Task: estimate the rev-vdW-DF2 result for solid C20H44Cl2N4Si2 (SMILES CC(C)(C)N1CCN(C(C)(C)C)[Si]1(Cl)[Si]1(Cl)N(C(C)(C)C)CCN1C(C)(C)C) (molecular crystal, SG P21/c, 4 f.u./primitive cell).
Answer: mean Si-Cl bond length 2.136 angstrom, mean Si-N bond length 1.730 angstrom, mean Si-Si bond length 2.419 Å, closest approach of hydrogen atoms in different molecules 2.00 angstrom, shortest intermolecular d(Cl···H) 2.70 angstrom and shortest intermolecular d(C···H) 2.78 angstrom